Computed values

When Mg2NiWO6 in R3 is calculated with r2SCAN+U, the mean on-site force constant Φ_ii of Mg is 169 N/m, the mean on-site force constant Φ_ii of Ni is 180 N/m, the mean on-site force constant Φ_ii of W is 649 N/m and the mean on-site force constant Φ_ii of O is 234 N/m.
When TaMoN in P4/nmm is calculated with DFT (r2SCAN), the mean on-site force constant Φ_ii of Ta is 268 N/m, the mean on-site force constant Φ_ii of Mo is 328 N/m and the mean on-site force constant Φ_ii of N is 238 N/m.
When pyrophyllite dehydroxylate (Al2Si4O11) is calculated with r2SCAN+rVV10, the mean on-site force constant Φ_ii of Al is 427 N/m, the mean on-site force constant Φ_ii of Si is 773 N/m and the mean on-site force constant Φ_ii of O is 391 N/m.
We ran DFT (r2SCAN) on CuSeO3·2H2O in P212121 and found that its mean on-site force constant Φ_ii of Cu is 216 N/m, its mean on-site force constant Φ_ii of H is 247 N/m, its mean on-site force constant Φ_ii of Se is 529 N/m and its mean on-site force constant Φ_ii of O is 357 N/m.
We ran DFT (r2SCAN) on Mg2ZnAs2 in P3m1 and found that its mean on-site force constant Φ_ii of Mg is 72 N/m, its mean on-site force constant Φ_ii of Zn is 71 N/m and its mean on-site force constant Φ_ii of As is 116 N/m.
When CrP4O12 in P-1 is calculated with r2SCAN+U, the mean on-site force constant Φ_ii of Cr is 422 N/m, the mean on-site force constant Φ_ii of P is 949 N/m and the mean on-site force constant Φ_ii of O is 380 N/m.
We ran DFT (r2SCAN) on Fe2VAl in Fm-3m and found that its mean on-site force constant Φ_ii of Fe is 244 N/m, its mean on-site force constant Φ_ii of V is 226 N/m and its mean on-site force constant Φ_ii of Al is 221 N/m.
When Sr3Ni2O6 in R-3c is calculated with r2SCAN+U, the mean on-site force constant Φ_ii of Sr is 138 N/m, the mean on-site force constant Φ_ii of Ni is 329 N/m and the mean on-site force constant Φ_ii of O is 168 N/m.
We ran DFT (r2SCAN) on La2InGaO6 in P21/c and found that its mean on-site force constant Φ_ii of La is 184 N/m, its mean on-site force constant Φ_ii of In is 297 N/m, its mean on-site force constant Φ_ii of Ga is 244 N/m and its mean on-site force constant Φ_ii of O is 158 N/m.
We ran r2SCAN+rVV10 on CsDyCdTe3 in Cmcm and found that its mean on-site force constant Φ_ii of Cs is 24 N/m, its mean on-site force constant Φ_ii of Dy is 85 N/m, its mean on-site force constant Φ_ii of Cd is 83 N/m and its mean on-site force constant Φ_ii of Te is 82 N/m.
We ran DFT (r2SCAN) on CuAlTiS4 in Imma and found that its mean on-site force constant Φ_ii of Cu is 84 N/m, its mean on-site force constant Φ_ii of Al is 122 N/m, its mean on-site force constant Φ_ii of Ti is 121 N/m and its mean on-site force constant Φ_ii of S is 147 N/m.
When monoclinic CoGe in C2/m is calculated with DFT (r2SCAN), the mean on-site force constant Φ_ii of Co is 181 N/m and the mean on-site force constant Φ_ii of Ge is 155 N/m.
We ran DFT (r2SCAN) on Ba4Sn3O10 in I4/mmm and found that its mean on-site force constant Φ_ii of Ba is 110 N/m, its mean on-site force constant Φ_ii of Sn is 406 N/m and its mean on-site force constant Φ_ii of O is 157 N/m.
We ran r2SCAN+rVV10 on CaYAgSe3 in P21/m and found that its mean on-site force constant Φ_ii of Ag is 75 N/m, its mean on-site force constant Φ_ii of Ca is 52 N/m, its mean on-site force constant Φ_ii of Y is 122 N/m and its mean on-site force constant Φ_ii of Se is 93 N/m.
We ran r2SCAN+U on Ba2Co(SeO3)2Cl2 in Pnnm and found that its mean on-site force constant Φ_ii of Ba is 78 N/m, its mean on-site force constant Φ_ii of Co is 145 N/m, its mean on-site force constant Φ_ii of Se is 556 N/m, its mean on-site force constant Φ_ii of Cl is 49 N/m and its mean on-site force constant Φ_ii of O is 218 N/m.
We ran r2SCAN+U on ErCrO3 in Pnma and found that its mean on-site force constant Φ_ii of Er is 237 N/m, its mean on-site force constant Φ_ii of Cr is 384 N/m and its mean on-site force constant Φ_ii of O is 217 N/m.